single Ta adatom at an A step (with a square microfacet) of Pt(111)
functional: DFT-PBEsol
remark: the adatom is metastable, as it's lower once it enters or rearranges the surface
nearest-neighbor Pt distance at the step foot: 2.47 Å
adatom Bader charge at the step's foot: 1.51 e
absolute Hirshfeld spin moment at the foot of the step: 0.00 μ_B